First-principles data

Formula & Case & Functional & Remark & Standard deviation of the whole ESR pattern from In, Ga and H hyperfine splittings [mT] & Standard deviation of the whole ESR pattern from In, Ga and H hyperfine splittings (without the nucleus that adds most) [mT] & Participation ratio of the spin (as a share of a cell of about 170 atoms) \\
\hline
low-density amorphous InGaZnO4 (5.53 g/cm³) & O vacancy (charge +1; the missing O was bonded to 2 In and 1 Zn; nearest metals In at 2.1 Å, In at 2.1 Å, Zn at 2.7 Å, Zn at 3.6 Å and Zn at 3.7 Å) & r2SCAN & not checked against measurements; a learned potential made the glass; it may ionize in a larger cell; this form is never the stable one in HSE06 & 301.3 & 160.0 & 0.066 \\